## BaMg6Ag4 (P-6m2)
r²SCAN results
Fermi velocity v_F (rms): 0.54 ×10⁶ m/s
logarithmic average phonon frequency ω_log: 11 meV
α²F(ω)/ω-weighted RMS phonon energy: 16 meV
electron-phonon coupling constant λ times mean square phonon energy: 120 meV²
phonon energy ħω where cumulative λ(ω) reaches λ/2: 9.4 meV
ħω_max: 32 meV

## YPdZn (Pnma)
r²SCAN results
Fermi velocity v_F (rms): 0.51 ×10⁶ m/s
logarithmic average phonon frequency ω_log: 12 meV
α²F(ω)/ω-weighted RMS phonon energy: 14 meV
electron-phonon coupling constant λ times mean square phonon energy: 74 meV²
phonon energy ħω where cumulative λ(ω) reaches λ/2: 12 meV
ħω_max: 23 meV

## SrAu5 (P6/mmm)
r²SCAN results
Fermi velocity v_F (rms): 0.97 ×10⁶ m/s
logarithmic average phonon frequency ω_log: 6.0 meV
α²F(ω)/ω-weighted RMS phonon energy: 7.5 meV
electron-phonon coupling constant λ times mean square phonon energy: 28 meV²
phonon energy ħω where cumulative λ(ω) reaches λ/2: 5.5 meV
ħω_max: 23 meV

## ThAu2Al2 (P4/nmm)
PBEsol + SOC results
Fermi velocity v_F (rms): 0.54 ×10⁶ m/s
logarithmic average phonon frequency ω_log: 11 meV
α²F(ω)/ω-weighted RMS phonon energy: 17 meV
electron-phonon coupling constant λ times mean square phonon energy: 100 meV²
phonon energy ħω where cumulative λ(ω) reaches λ/2: 9.3 meV
ħω_max: 44 meV

## LiNi2P2 (I4/mmm)
r²SCAN results
Fermi velocity v_F (rms): 0.46 ×10⁶ m/s
logarithmic average phonon frequency ω_log: 21 meV
α²F(ω)/ω-weighted RMS phonon energy: 28 meV
electron-phonon coupling constant λ times mean square phonon energy: 300 meV²
phonon energy ħω where cumulative λ(ω) reaches λ/2: 20 meV
ħω_max: 60 meV

## LaPt2Zn2 (I4/mmm)
PBEsol + SOC results
Fermi velocity v_F (rms): 0.62 ×10⁶ m/s
logarithmic average phonon frequency ω_log: 6.3 meV
α²F(ω)/ω-weighted RMS phonon energy: 10 meV
electron-phonon coupling constant λ times mean square phonon energy: 50 meV²
phonon energy ħω where cumulative λ(ω) reaches λ/2: 6.3 meV
ħω_max: 25 meV

## HoPtAl (Pnma)
r²SCAN results
Fermi velocity v_F (rms): 0.48 ×10⁶ m/s
logarithmic average phonon frequency ω_log: 11 meV
α²F(ω)/ω-weighted RMS phonon energy: 16 meV
electron-phonon coupling constant λ times mean square phonon energy: 100 meV²
phonon energy ħω where cumulative λ(ω) reaches λ/2: 11 meV
ħω_max: 38 meV

## YHfPd4Al2 (P-6m2)
r²SCAN results
Fermi velocity v_F (rms): 0.52 ×10⁶ m/s
logarithmic average phonon frequency ω_log: 14 meV
α²F(ω)/ω-weighted RMS phonon energy: 18 meV
electron-phonon coupling constant λ times mean square phonon energy: 130 meV²
phonon energy ħω where cumulative λ(ω) reaches λ/2: 15 meV
ħω_max: 38 meV